DFT results

| compound | symmetry | system | theory | remark | result |
|---|---|---|---|---|---|
| H_i point defect near the interface of a-Al2O3 on a-InGa3Zn2O8 | - | 2.6 Å into the amorphous Al2O3 from interface 1, bonded to 1 O at charge +1, bonded to 1 Al at charge -1 | HSE06 | one site in one model; one charge is only metastable; this method missed its lab check; includes rebonding | total mass-weighted displacement, +1/-1 12.8 amu^½ Å |
| reaction Ti(CH3CH(CH3)O)4(g) + 2/3 Si3H8(g) → TiSi2(s) + 4 CH3C(CH3)O(g) + 14/3 H2(g) | - | - | ωB97M-V with measured sublimation enthalpies and rev-vdW-DF2's formation energy of the solid | this method missed its lab check | change in enthalpy on reaction, ΔH, at 298 K 3.81 eV |
| short-circuited MoN/wz-GaN/MoN heterostructure (N-terminated electrodes, all layers (0001)-oriented) | - | 8 cation planes thick, NiAs-type MoN strained to fit the film, abrupt single-domain model | PBEsol on r2SCAN+rVV10 geometries | the same calculation in r2SCAN+rVV10 missed its lab check; an electrode reconstructed; carriers spilled into the film in r2SCAN+rVV10, so barriers and fields reflect a pinned band edge, not the interface; includes any change in the interface's bonding | switching-induced shift of the electron injection barrier (P away from minus toward the electrode) -2.17 eV |
| slab of Si(001) with an otherwise unterminated 2×1 surface | - | band of the wag of SiH2 bonded to Ge and Si (one mode per cell) at the reacting site before the step SiH2* → SiH* + H* (bridging neighbouring atoms of two dimers in one row (Si and Ge)), 2.4 nm² cell | rev-vdW-DF2 | not checked against measurements | absolute IR intensity A per cell (E-field perpendicular to the surface) 0.5 km/mol |
| dissociation of adsorbed CH3C(CH2)NCH into CH3C(CH)NCH* and H* on Si-terminated CoSi2(111) | - | - | rev-vdW-DF2 | - | C-H separation at the saddle point for the dissociating bond 1.68 Å; modulus of the imaginary harmonic frequency of the transition structure on a rigid slab 604 1/cm; Bader charge on the adsorbate in the transition state (net) -2.01 e; change in forward activation energy on including zero-point energy -0.15 eV |
| TiN(111) covered by a complete O layer continuing the N sublattice, with H on one third of the O atoms | - | reaction O-H* + Ru(tmm)(CO)3 → O-Ru(CO)3(tmm·H)* (Ru(tmm)(CO)3 = tricarbonyl(trimethylenemethane)ruthenium) at a full inhibitor layer of trimethoxy(propyl)silane (bound by Si(nPr)(OMe)3 + H* → SiC5H13O2* + CH4O; 1.8 per nm²), less one molecule per cell,, 1.62 nm² cell | optB88-vdW//r2SCAN+rVV10 | not checked against measurements | reaction energy from the separated reactants to the adsorbed products -0.91 eV |
| zinc-blende InP | F-43m | vacancy of P, charge -1, atom: In with 3 P at 2.59 to 2.74 Å and 1 In at 3.04 Å, 2.2 Å from the defect | PBEsol ΔSCF on r2SCAN geometries | such values missed their lab check, which had only other elements; one k-point can split like atoms by about 0.3 eV | In 3d core-level shift relative to the perfect crystal -0.46 eV |
| gaseous RhCp(CO)(py)⁻ | - | doublet, anion of: carbonyl(cyclopentadienyl)(pyridine)rhodium | ωB97X-D3(BJ) | - | shortest centre–ligand Rh–C bond distance 1.803 Å; longest Rh(center)–C(ligand) distance 2.334 Å; Rh–N distance 2.051 Å; C–Rh–Cp bond angle 142 °; ∠C–Rh–N 90 °; Cp(centroid)–Rh–N angle 128 ° |
| an extra Li atom in hydrogenated amorphous silicon carbonitride (SiCN:H) with 39% H | - | charge 0, mean over cells' lowest sites | r²SCAN | not checked against measurements; the glass is a bond-switching model; charge or spin leaves the guest in some cells; the glass settled further in some cells | solution energy referenced to bulk Li 0.20 eV; E_sol (ref. free Li atom) -1.37 eV |
| Mo | Im-3m | free-standing 2.9 nm thick (110) film, 13 atomic layers, with 7.1 H atoms/nm² adsorbed in an ordered layer on the top face, 300 K, current along [1-1-1] | RPBE on rescaled r2SCAN geometries | not checked against measurements | ballistic electrical conductance per unit transverse length 43.3 G₀/nm; ballistic conductance per unit area 1.15 ×10¹⁵ S/m²; ratio of ballistic conductance per cross-sectional area to that of the bulk 0.942; fraction of bulk conductivity at the same constant scattering time 0.756; G_bal/G_bal,clean along the same crystal direction 0.914 |
| GaN/SiO2 heterostructure formed on the polar surfaces of GaN | - | Si atom (bonded to 4 O at 1.59 to 1.76 Å; 1.8 Å from the defect's centre; 4.3 Å into the amorphous SiO2 from the interface at the Ga face (0001) of GaN) at an O vacancy (charge +2; 4.4 Å into the amorphous SiO2 from the interface at the Ga face (0001) of GaN) in a stack | r2SCAN ΔSCF on HSE06 geometries | atoms' shifts narrowly missed their lab check; one small model of the interface; includes a wider rearrangement of the stack; atoms move off their sites; the defect has rebonded away from its first site; the frozen core made Si's shifts 12% too large in test molecules | Si 2p BE shift vs. the same atom without the defect 1.33 eV |
| a Wulff-shaped particle of tetragonal (P42/nmc) HfO2 | - | bare, from bulk and surface energies alone | r2SCAN+rVV10 | this method missed its lab check; rough under about 2 nm | equivalent sphere diameter below which it is more stable than the monoclinic (P21/c) phase (at that phase's density) 1.0 nm |
| aqueous [Fe(C3H3O4)(H2O)5]²⁺ | - | octahedral, sextet, ligand bound by 1 carboxyl O, protonated at carboxyl O; ligand, in any protonation state: malonate | B3LYP-D4/C-PCM with no outer waters | - | Fe–O_carboxyl bond distance 1.911 Å; d_min(Fe–OH2) 2.055 Å; largest Fe–O_w bond distance 2.075 Å |
| intermediate in the aqueous cleavage of the Si-N bond of Si(NH2)(OH)2-N(SiH3)2 (a cluster model of silicon nitride) by F⁻ | - | 3 further explicit waters, etchant at 1 mol/L, associative path; at this point: adduct | ωB97M-V/SMD//B3LYP-D4 | - | Wiberg index of the scissile Si–N bond to the leaving group 0.67; IAO charge on the central Si atom 1.82 e; IAO charge on the leaving N -1.33 e; new-bond Si–F Wiberg index 0.44 |
| alpha-SnO | P4/nmm | interstitial Ru | r2SCAN+rVV10 with HSE06 band edges | an unsure finite-size correction; a lower state may be missing; less sure for a partly filled d or f shell; a charge may not be stable; this method missed its lab check | E(1+/2+) - E_VBM 0.16 eV; E_CBM - E(1+/2+) 0.11 eV |
| Rh(111) with one Rh atom 2.2 Å below the surface replaced by Si | - | - | rev-vdW-DF2 | - | Si height above the topmost atoms of the clean surface -2.12 Å; shift of Si from its lattice site 0.03 Å; distance between Si and the closest Rh atom 2.57 Å; Bader charge on Si 0.81 e; maximum host-atom displacement Δr_max 0.06 Å |
| Al3Sc (scandium trialuminide) | Pm-3m | vacancy-assisted Li migration, on Al's site, paired with a vacancy of Al | r²SCAN | - | Bader charge on Li at the saddle point 0.83 e; transition-state lithium magnetic moment 0.0 μ_B; V_rel (saddle point) 5.3 Å3; shortest Li–Al separation in the transition-state geometry 2.81 Å; shortest Li–Sc separation in the transition-state geometry 2.93 Å |
| adsorbate-free Co (0001) facet | - | surface Co atom (bonded to 12 Co; 1.9 Å below the surface's top heavy atom; one of 16 alike) | RPBE ΔSCF on r2SCAN+rVV10 geometries | its calibration, in a metal, may not carry over; about the mean of a spin-split line | binding energy E_b of the cobalt 2p3/2 level with respect to the Fermi energy after calibration to one experimental line 778.39 eV |
| stack of α-In2Se3-type In2S3 (fourfold side down), α-In2Se3-type In2S3 (fourfold side up) and α-In2Se3-type In2S3 (fourfold side up) (bottom to top) in AbBcA BaCcB CbAaC stacking | - | sites lettered from the bottom, anions in capitals | rev-vdW-DF2 | not checked against measurements; rough, as the gap is nearly or fully closed | VBM relative to the vacuum level above -4.578 eV; conduction band edge with respect to the vacuum level above the slab -4.629 eV |
| the gas-phase reaction SnCl3(OCH2CF3) → SnCl3 + OCH2CF3 | - | - | PBE0-D3(BJ) | - | Sn-O bond distance to the departing ligand in the reactant complex 1.948 Å; total Wiberg-Mayer bond order to the dissociating ligand 0.70; relaxed force constant (1/compliance constant) of the scissile bond 323 N/m; Bader charge of the leaving ligand in the reactant -0.62 e; electronic dissociation energy with fragments kept at their geometries in the reactant 308 kJ/mol |
| Co at the coincidence interface of Cu(111) with N-terminated TiN(111) | - | most stable site, one solute atom per 0.66 nm², matched at 4:3 surface cells, rotated by 30°, TiN strained by -2.4% and -2.4% | r²SCAN | an idealized interface, with no sites tried inside the TiN | minimum Co-N distance from the solute 2.03 Å; minimum Co-Cu distance from the solute 2.52 Å; minimum Co-Ti distance from the solute 2.70 Å; Bader partial charge of the Co impurity atom 0.54 e; atomic magnetic moment of the Co solute, Hirshfeld partitioning 1.77 μ_B; Co solute Voronoi volume 10.8 Å3 |
| an O vacancy in a stack of amorphous HfO2 between TiN(111) electrodes with 5.2 more O per nm² | - | 3.6 Å from the electrode's outer plane at interface 1, in the amorphous HfO2, at a site bonded to 4 Hf, 8.6×10¹³ per cm² | LAK | one site in one model; includes a wider rearrangement of the stack; only its sign was checked against measurements | Δφ_bn (positive if EWF rises) -0.06 eV |
| RhAl (rhodium aluminide) | Pm-3m | Cl_i, under 1 bar each of HCl and H2, if no compound forms | r²SCAN | not checked against measurements; the small cell strains the interstitial, raising its energy | log10 of the equilibrium concentration of dissolved Cl in atoms per host atom at 100 °C -115.4; log10 of the equilibrium concentration of dissolved Cl in atoms per host atom at 400 °C -66.1; log10 of the equilibrium concentration of dissolved Cl in atoms per host atom at 800 °C -43.1 |
| an O vacancy near the interface of amorphous SiO2 on amorphous InGaZnO4 (model 2) | - | 2.1 Å into the amorphous InGaZnO4 from interface 2, at a site bonded to 1 Ga + 2 In + 1 Zn | HSE06 | one site in one model | net spin moment, q = +2 0.00 μ_B; d_min(Ga-Zn) across the vacancy, q = +2 3.09 Å |
| 4H-carborundum | - | (F_i + C_i) complex, 4H polytype, charge -2, spin 1/2, about Cs symmetry, nucleus: Si with 4 C at 1.84 to 1.89 Å, 4.39 Å from the atom with the most spin, mean of 2 alike | HSE06 | the isotropic part lacks core polarization | ²⁹Si A-tensor principal component of least magnitude -21.4 MHz; ²⁹Si hyperfine parameter A_2 (principal values ordered by magnitude) -21.6 MHz; largest-magnitude principal component of A(²⁹Si) -27.7 MHz |
| the intermediate in the aqueous cleavage of the Si-N bond of Si(OH)3-N(CH3)2 (a cluster model of SiCN) by HF2⁻ | - | 3 further explicit waters, etchant at 1 mol/L, associative path; at this point: adduct | ωB97M-V/SMD//B3LYP-D4 | - | Wiberg index of the scissile Si–N bond to the leaving group 0.42; IAO charge on the central Si atom 1.89 e; IAO charge on the leaving N -0.48 e; new-bond Si–F Wiberg index 0.51 |
| an extra Y atom in hydrogenated amorphous silicon carbonitride (SiCN:H) with 39% H | - | charge +1, mean over cells | r²SCAN | the glass is a bond-switching model | Bader charge on the yttrium (Y) atom at the migration transition state 1.89 e; total magnetization at the diffusion saddle point 0 μ_B; first-neighbor distance of Y at the saddle point for migration 1.99 Å; elastic strain energy of the glass network at the migration transition state 5.15 eV |
| clean TiN(100) vs. a-Al2O3 with 7.2 OH/nm² | - | initial uptake of MoOCl4 after the inhibitor acetic acid (100 Pa; a layer with a one-molecule gap in each cell wherever it stays), precursor at 10 Pa | transition-state theory on optB88-vdW//r2SCAN+rVV10 (no better than guessing on published processes) | r2SCAN+rVV10 missed its lab check on sticking probabilities; first steps on ideal surfaces, not a film's selectivity; one patch of a glass that a learned potential made; the slab has a lower form; this approach missed its lab check on selectivity; uptake on TiN(100) is rough | decimal log of the ratio of uptake rates on TiN(100) and on Al2O3 at 250 °C 10.9 |
| CrB-type strontium monogermanide | - | r2SCAN structure, axes c < a < b | PBEsol + Boltzmann transport with a constant mean free path | the same calculation in r2SCAN missed its lab check; so anisotropic that a polycrystal's value can lie far from the mean | ordinary Hall effect (OHE) coefficient in a weak a-axis magnetic field at 295 K (negative for electrons) -15.0 ×10⁻¹⁰ m³/C; initial slope dρ_H/dB of the ordinary Hall resistivity for B ∥ b at 295 K (negative if electron-like) 4.53 ×10⁻¹⁰ m³/C; ordinary Hall coefficient R_0 in the low-field limit (T = 295 K, H ∥ c, negative for electrons) -14.8 ×10⁻¹⁰ m³/C; 295 K ordinary Hall coeff. (low field, avg. over directions, − for electrons, + for holes) -8.42 ×10⁻¹⁰ m³/C |
| (111) surface of iridium with 25% of its fcc hollows occupied by oxygen in a 2×2 superstructure | - | surface Ir atom (bonded to 9 Ir, and to As of the adsorbate; 1.2 Å below the adsorbate-free surface's top heavy atom) beside intact adsorbed AsH3, coverage 0.98 per nm² | RPBE ΔSCF on r2SCAN+rVV10 geometries | its lab check passed, but had no case like this | binding energy E_b of the iridium 4f7/2 level with respect to the Fermi energy after calibration to one experimental line 60.51 eV; E_B(Ir 4f7/2) − E_B(substrate Ir 4f7/2) -0.30 eV |
| monoclinic (P21/c) ZrO2 with Al on 3.12% of the cation sites, Gd on 3.12% of the cation sites and compensating vacancies on 1.56% of the O sites | - | stress-free, one quasi-random Zr30AlGdO63 cell | PBEsol | not checked against measurements | shortest pseudocubic lattice parameter 5.139 Å; pseudocubic lattice parameter b_pc, with a_pc ≤ b_pc ≤ c_pc 5.206 Å; longest edge of the pseudocubic cell 5.284 Å |
| P42/nmc tetragonal Hf0.5Zr0.5O2, Dy on 6.25% of cation sites, compensating O vacancies on 1.56% of O sites | - | stress-free, one quasi-random Hf15Zr15Dy2O63 cell | r2SCAN+rVV10 | - | cell volume per cation 33.43 Å3 |